First-principles data

We ran DFT (r2SCAN) on KCs5Sb2 (P-6m2) and found that its density is 3.653 g/cm³, its mean distance to the nearest neighbour is 3.836 Å, its lattice constant a is 6.469 Å, its lattice constant c is 11.88 Å and its mean distance from the Sb site to its 11 nearest neighbours is 4.043 Å.
We ran DFT (r2SCAN) on La4SbTe3 (Cmmm) and found that its density is 6.373 g/cm³, its mean distance to the nearest neighbour is 3.234 Å, its lattice constant a is 9.209 Å, its lattice constant b is 13.03 Å, its lattice constant c is 4.606 Å and its mean distance from the Sb site to its 6 nearest neighbours is 3.214 Å.
We ran DFT (PBEsol) on Hg2STe (Pmc21) and found that its density is 7.841 g/cm³, its mean distance to the nearest neighbour is 2.620 Å, its lattice constant a is 4.374 Å, its lattice constant b is 7.566 Å, its lattice constant c is 7.177 Å and its mean distance from the Hg site to its first shell of neighbours is 3.089 Å.
We ran DFT (r2SCAN) on Ge2W (I4/mmm) and found that its density is 12.10 g/cm³, its mean distance to the nearest neighbour is 2.670 Å, its lattice constant a is 3.323 Å, its lattice constant c is 8.180 Å and its mean distance from the Ge site to its 14 nearest neighbours is 2.894 Å. In experiments on it, the density is 12.1 g/cm³ (MoSi2 type, X-ray density, Ge-rich limit of homogeneity range, X-ray powder diffraction) and a = 3.32, c = 8.192 Å (MoSi2 type, Ge-rich limit of homogeneity range, quenched from 77 kbar synthesis, X-ray powder diffraction).
When Cs2TlAlCl6 (Fm-3m) is calculated with DFT (r2SCAN), the density is 3.790 g/cm³, the mean distance to the nearest neighbour is 2.702 Å, the lattice constant a is 10.76 Å and the mean distance from the Al site to its 6 nearest neighbours is 2.333 Å.
We ran DFT (r2SCAN) on In2NP (P3m1) and found that its density is 5.607 g/cm³, its mean distance to the nearest neighbour is 2.295 Å, its lattice constant a is 3.855 Å, its lattice constant c is 12.64 Å and its mean distance from the P site to its first shell of neighbours is 3.222 Å.
We ran DFT (PBEsol) on RuPbO3 (Pnma) (at a pressure of 8 GPa) and found that its density is 10.20 g/cm³, its mean distance to the nearest neighbour is 2.059 Å and its change in volume is -3.909 %.
When Fe5Pt3 (I4/mmm) is calculated with DFT (r2SCAN), the density is 13.26 g/cm³, the mean distance to the nearest neighbour is 2.657 Å, the lattice constant a is 3.815 Å, the lattice constant c is 14.88 Å and the mean distance from the Pt site to its 8 nearest neighbours is 2.668 Å.
We ran DFT (r2SCAN) on Ga5InP4Sb2 (P3m1) and found that its density is 4.809 g/cm³, its mean distance to the nearest neighbour is 2.421 Å, its lattice constant a is 4.056 Å, its lattice constant c is 20.13 Å and its mean distance from the In site to its 4 nearest neighbours is 2.593 Å.
When AlCo3MoNb3 (P-6m2) is calculated with DFT (r2SCAN), the density is 8.316 g/cm³, the mean distance to the nearest neighbour is 2.595 Å, the lattice constant a is 5.708 Å, the lattice constant c is 4.094 Å and the mean distance from the Nb site to its 12 nearest neighbours is 2.761 Å.
When WCrPd4 (P4/mmm) is calculated with DFT (r2SCAN) (remark: not the ground state; doubtful), the density is 12.70 g/cm³, the mean distance to the nearest neighbour is 2.664 Å, the lattice constant a is 2.723 Å, the lattice constant c is 11.67 Å and the mean distance from the Cr site to its 12 nearest neighbours is 2.645 Å.
When NbFeF6 (Fm-3m) (collinear AFM, moments changing sign from one (001) plane to the next) is calculated with DFT (PBEsol), the density is 3.410 g/cm³ and the mean distance to the nearest neighbour is 1.966 Å.
We ran DFT (r2SCAN) on CaSc2TiP4 (P2/m) and found that its density is 3.287 g/cm³, its mean distance to the nearest neighbour is 2.626 Å, its lattice constant a is 6.496 Å, its lattice constant b is 3.762 Å, its lattice constant c is 6.593 Å and its β of the conventional cell is 108.9 °.
When AlPd3 (Pm-3m) is calculated with DFT (PBEsol), the density is 10.09 g/cm³, the mean distance to the nearest neighbour is 2.721 Å, the lattice constant a is 3.849 Å and the mean distance from the Pd site to its 12 nearest neighbours is 2.721 Å.
When Ir3GaC (Pm-3m) is calculated with DFT (r2SCAN), the density is 16.32 g/cm³, the mean distance to the nearest neighbour is 2.199 Å, the lattice constant a is 4.061 Å and the mean distance from the Ir site to its 2 nearest neighbours is 2.031 Å.
When CaSr4Te5 (R-3m) is calculated with DFT (r2SCAN), the density is 4.651 g/cm³, the mean distance to the nearest neighbour is 3.313 Å, the lattice constant a is 4.700 Å, the lattice constant c is 57.59 Å and the mean distance from the Sr site to its 6 nearest neighbours is 3.345 Å.
We ran r2SCAN+rVV10 on Pt2NiPdO8 (P-1) and found that its density is 8.659 g/cm³, its mean distance to the nearest neighbour is 1.941 Å, its lattice constant a is 5.120 Å, its lattice constant b is 5.133 Å, its lattice constant c is 6.053 Å and its mean distance from the O site to its 3 nearest neighbours is 1.984 Å.
We ran DFT (r2SCAN) on AlSc2CSn (P4/mmm) and found that its density is 4.804 g/cm³, its mean distance to the nearest neighbour is 2.339 Å, its lattice constant a is 4.616 Å, its lattice constant c is 4.017 Å and its mean distance from the Al site to its 2 nearest neighbours is 2.009 Å.
We ran DFT (PBEsol) on WSrF6 (Fm-3m) (Fm-3m starting geometry) and found that its density is 3.871 g/cm³, its mean distance to the nearest neighbour is 2.019 Å, its lattice constant a is 8.713 Å and its shortest distance from W to another atom is 1.966 Å.
We ran DFT (r2SCAN) on V3MgN (Pm-3m) and found that its density is 4.955 g/cm³, its mean distance to the nearest neighbour is 2.166 Å, its lattice constant a is 4.001 Å and its mean distance from the V site to its 2 nearest neighbours is 2.001 Å.
We ran DFT (r2SCAN) on V8TaZr3 (R3m) and found that its density is 7.427 g/cm³, its mean distance to the nearest neighbour is 2.675 Å, its lattice constant a is 5.074 Å, its lattice constant c is 25.94 Å and its mean distance from the V site to its 6 nearest neighbours is 2.574 Å.
When ZnAl2SnO6 (R3) (R3 order with 77% unlike pairs) is calculated with hybrid DFT (HSE06), the density is 5.637 g/cm³, the mean distance to the nearest neighbour is 1.914 Å, the lattice constant a is 5.034 Å and the lattice constant c is 26.90 Å.
We ran DFT (PBEsol) on B1 indium nitride (biaxially strained by -0.8% in the (001) plane) and found that its density is 8.586 g/cm³, its mean distance to the nearest neighbour is 2.306 Å, its shortest distance from In to its first shell of neighbours is 2.306 Å, its longest distance from In to its first shell of neighbours is 2.342 Å and its strain normal to the (001) plane is 0.713 %. As measured, unstrained InN (wurtzite, P63mc) has a density of 6810 kg/m³, or 6.81 g/cm³ (300 K).
When GaFeLu2C (P4/mmm) is calculated with DFT (r2SCAN), the density is 9.788 g/cm³, the mean distance to the nearest neighbour is 2.281 Å, the lattice constant a is 4.771 Å, the lattice constant c is 3.633 Å and the mean distance from the Lu site to its 2 nearest neighbours is 2.386 Å.
When Cu3PTe4 (P-43m) is calculated with DFT (r2SCAN), the density is 5.912 g/cm³, the mean distance to the nearest neighbour is 2.547 Å, the lattice constant a is 5.902 Å and the mean distance from the P site to its 4 nearest neighbours is 2.612 Å.
When Zn8Ta3Hf (P3m1) is calculated with DFT (PBEsol), the density is 11.69 g/cm³, the mean distance to the nearest neighbour is 2.594 Å, the lattice constant a is 5.027 Å, the lattice constant c is 8.075 Å and the mean distance from the Ta site to its 16 nearest neighbours is 2.956 Å.
We ran DFT (PBEsol) on B20 manganese monosilicide (biaxially strained by +1% in the (110) plane) and found that its density is 6.031 g/cm³, its mean distance to the nearest neighbour is 2.276 Å, its shortest distance from Si to its first shell of neighbours is 2.268 Å, its longest distance from Si to its first shell of neighbours is 2.799 Å and its strain normal to the (110) plane is -0.547 %. Experimentally, unstrained MnSi (P213) has a density of 5.9 g/cm³ (given as specific gravity).
When ZnMg3CsNAs2 (Pmm2) is calculated with hybrid DFT (HSE06), the density is 4.044 g/cm³, the mean distance to the nearest neighbour is 2.582 Å, the lattice constant a is 4.021 Å, the lattice constant b is 4.265 Å, the lattice constant c is 10.42 Å and the mean distance from the N site to its 8 nearest neighbours is 2.493 Å.
When NiDySb (P42/mmc) is calculated with DFT (PBEsol), the density is 8.767 g/cm³ and the mean distance to the nearest neighbour is 2.768 Å.
We ran DFT (r2SCAN) on InCoZrMg (F-43m) and found that its density is 7.083 g/cm³, its mean distance to the nearest neighbour is 2.803 Å, its lattice constant a is 6.473 Å and its mean distance from the Co site to its 8 nearest neighbours is 2.803 Å.
When In5As2Sb3 (R3m) is calculated with DFT (r2SCAN), the density is 5.560 g/cm³, the mean distance to the nearest neighbour is 2.723 Å, the lattice constant a is 4.514 Å, the lattice constant c is 55.31 Å and the mean distance from the In site to its 4 nearest neighbours is 2.766 Å.
When Sn2Pd2Nd (I4/mmm) is calculated with DFT (PBEsol), the density is 8.874 g/cm³, the mean distance to the nearest neighbour is 2.794 Å, the lattice constant a is 4.539 Å, the lattice constant c is 10.80 Å and the mean distance from the Sn site to its 5 nearest neighbours is 2.652 Å.